DFT results

RhPtBi2 (Pm) by r²SCAN → nearest neighbours (Rh–Bi) 2.79 Å, nearest neighbours (Pt–Bi) 2.83 Å
Rb3Sm(BO3)2 (P-3m1) by r²SCAN → energy of formation -2.63 eV/atom
Ti4Mn3Ru (Pmmm) by r²SCAN (remark: metallic, and in good metals electrons carry most of the heat) → bulk over shear modulus 1.46, longitudinal sound speed 5.54 km/s, transverse sound speed 3.31 km/s, mean sound speed 3.66 km/s, Debye temperature 453 K, minimum lattice thermal conductivity 1.2 W/(m K)
LiFeAs (P4/nmm) by r²SCAN → absorption of a small sphere in water (400 to 700 nm) 14 μm²/μm³, absorption of a small sphere in water (700 to 1350 nm) 2.9 μm²/μm³
C12H10Cl2N2Zn (P-1) by r2SCAN+rVV10 → mean Bader charge (N) -1.35 e, mean Bader charge (H) 0.09 e, mean Bader charge (Zn) 1.18 e, mean Bader charge (C) 0.16 e, mean Bader charge (Cl) -0.68 e
Ba2LuNpO6 (Fm-3m) by r²SCAN → mean electron mass 26.00 m_e
NbSiSb (P4/nmm) by r²SCAN → reflectance (450 nm) 56 %, reflectance (550 nm) 49 %, reflectance (633 nm) 47 %, reflectance (650 nm) 48 %
TiTa2Si2 (P4/mbm) by r²SCAN → states at the Fermi level per eV per atom of its element (Ti 3d) 0.49, states at the Fermi level per eV per atom of its element (Ta 5d) 0.25, states at the Fermi level per eV per atom of its element (Si 3p) 0.046